- C in place of one Al atom 2.9 Å below the Al-terminated NiAl(100) surface: rev-vdW-DF2 (remark: metastable, as a structure with a displaced host atom lies lower) height h of C above the top atoms of the bare surface -3.50 Å, off-site displacement of C 0.72 Å, distance between C and the closest Ni atom 2.00 Å, distance between C and the closest Al atom 2.30 Å, C Bader charge -0.95 e, maximum host-atom displacement 0.89 Å
- tetragonal TaAl3 (I4/mmm), D0₂₂ type, tensile loading along [001] superimposed on 2 GPa hydrostatic tension held fixed, remaining stresses relaxed, stress and strain referred to the hydrostatically stretched state: DFT-r2SCAN (remark: past the first instability in r2SCAN) effective elastic modulus of the slowest sound wave at tensile strain ε = 15% 35.0 GPa, effective elastic modulus of the slowest sound wave at tensile strain ε = 17.5% 25.4 GPa, effective elastic modulus of the slowest sound wave at tensile strain ε = 20% 5.2 GPa
- Al(CH3)2ClF adsorbed on Al-terminated D023-ZrAl3(110): RPBE//rev-vdW-DF2 (remark: the same calculation in rev-vdW-DF2 missed its lab check) formation energy w.r.t. Al(s) + CH4(g) + HCl(g) + HF(g) + H2(g) -2.31 eV
- wet-etch step in which aqueous OH⁻ breaks the Zr-O bond of the ZrO2 cluster model Zr(OH)2F-OZr(OH)3, hydrolytic pathway, 1 M etchant, 3 added explicit waters: ωB97M-V/SMD//B3LYP-D4 (remark: this method missed its lab check; includes the metal's uptake of water; the metal may hold too few waters; forms with a further bridge, which can be much lower, were left out) Gibbs free energy of the reactant complex relative to the separated reactants at 25 °C -133.1 kJ mol⁻¹, Gibbs energy of the activated complex for zirconium–oxygen bond rupture minus that of the isolated reactants at 25 °C -81.6 kJ mol⁻¹
- the gas-phase reaction Rh(iPr-amd)(chd) + H2 → RhH(chd) + HiPr-amd, chd: 1,3-cyclohexadiene, iPr-amd: N,N'-diisopropylacetamidinato: transition-state theory on ωB97M-V//PBE0-D3(BJ) (remark: not checked against measurements; the saddle lies below the separated products; unsure, as CCSD(T) disagrees; oxidative addition wasn't searched) log10 of the rate per molecule in s⁻¹ at a co-reactant partial pressure of 100 Pa and 300 °C -2.1, log10 of the rate per molecule in s⁻¹ at a co-reactant partial pressure of 100 Pa and 400 °C -1.3
- α-cristobalite SiO2(101) with a single-silanol density of 4.9 nm⁻², band of the Si-O stretch of OH bonded to Si (mixed with the bend of OH bonded to Si; motion of the slab's own bonds; 6 modes per cell) at the reacting site before the step O-H* + SiMe3(NC4H8) → O-SiMe2(NC4H8)* + CH4, lateral cell size 1.6 nm²: rev-vdW-DF2 bond length averaged over the stretching bonds 1.645 Å
- Mo_i in amorphous WO3, E_F at midgap: DFT-r2SCAN (remark: not checked against measurements; a learned potential made the glass) most stable charge state 6 e
- formation of Y(SiClF2)Cl2 from YCl3 and SiF2 via gas-phase insertion: ωB97X-D3(BJ) (remark: the bond is only partly broken in the product) Hirshfeld charge of the yttrium atom in the product 0.69 e, Hirshfeld charge of the silicon atom in the product 0.35 e
- a 6-atom Mn cluster on bare wurtzite ZnO(10-10), lowest form found, unreacted with the surface: HSE06+D3(BJ)//r2SCAN+rVV10 (remark: the same calculation in r2SCAN+rVV10 missed its lab check; a larger cell may hold a lower, longer shape; rests on an intact structure that is metastable against reacting with the surface; the flat form isn't level) fragmentation energy into adsorbed clusters of 4 and 2 atoms 0.39 eV
- N_O substitutional defect near the Al2O3/Al0.25Ga0.75N(0001) interface, interface 2, Al0.25Ga0.75N (000-1) (N face)/amorphous Al2O3, d = 2.9 Å into the Al2O3, site bonded to 3 Al atoms: DFT-r2SCAN (remark: one site in one model; not converged with the cell's size; its depth differs with its charge; the same calculation in HSE06 missed its lab check) trap energy E_T − E_V for the +2/0 transition, with respect to the Al0.25Ga0.75N valence band 0.34 eV
- polar orthorhombic (Pca21) Hf0.5Zr0.5O2 with Sc on 12.5% of the cation sites and compensating vacancies on 3.12% of the O sites, (001) film at +2% biaxial strain, one quasi-random Hf14Zr14Sc4O62 cell, lowest unconstrained path found for polarization reversal in 32 formula units: HSE06 on r2SCAN+rVV10 geometries (remark: not checked against measurements) ferroelectric switching energy barrier 18.4 meV per formula unit
- the third intermediate in the aqueous cleavage of the Ge-O bond of GeF3-OSi(OH)3 (a cluster model of a silicate of Ge) by H3PO4, 3 further explicit waters, etchant at 1 mol/L, associative path; at this point: adduct: ωB97M-V/SMD//B3LYP-D4 Ge–O(leaving group) Wiberg bond index 0.61, q_IAO(central Ge) 1.83 e, IAO charge q(O) of the leaving atom -1.00 e